Simulation summary

* orthorhombic Cd7 Hf1 Sb16 (112) surface (space group I222, No. 23): r²SCAN+rVV10 surface energy 0.49 J/m2
* SrYCl5 (space group C2/c): r²SCAN density 3.44 g/cm³, energy above competing phases 24 meV/atom, cohesive energy 4.47 eV/atom
* tetragonal Cd8 Cu16 Sn7 Te32 Zr1 (space group I-42m, No. 121): r²SCAN+rVV10 net magnetic moment 0.00 μB/atom
* monoclinic CoAs2 (100) surface: r²SCAN+rVV10 (remark: about 0.4 eV more on a face of like energy) semilocal electron affinity 4.71 eV, semilocal ionisation energy 4.94 eV
* monoclinic Sc3 Si4 Tb2 (space group P21/c, No. 14): r²SCAN shear modulus 62 GPa, Young's modulus 152 GPa
* triclinic Li8 Nb1 O6 (space group P-1, No. 2): r²SCAN+rVV10 density 3.16 g/cm³, energy above competing phases 59 meV/atom, cohesive energy 4.67 eV/atom
* orthorhombic Y3Ge5: r²SCAN resistivity at 300 K of a square wire 8 nm wide in r2SCAN 84.9 μΩ cm
* tetragonal Ga2 Ge1 Mg1 N4 (space group I-42m, No. 121): r²SCAN+rVV10 volume 11.5 Å³/atom
* triclinic Nb6 O29 Sr14 (space group P1, No. 1), nonmagnetic calculation: HSE06 volume 14.8 Å³/atom
* Laves phase CsBi2: r²SCAN+rVV10 density 8.05 g/cm³, energy above competing phases -42 meV/atom, cohesive energy 2.36 eV/atom, states at Fermi level 0.43 per eV per atom
* BiCuTe2 (space group Pnma), neutral Bi vacancy: r²SCAN+rVV10 change of the net moment by a vacancy 0.00 μB
* ZnAl2O4 spinel (space group Fd-3m), (100) surface: r²SCAN+rVV10 semilocal electron affinity 1.79 eV, semilocal ionisation energy 6.56 eV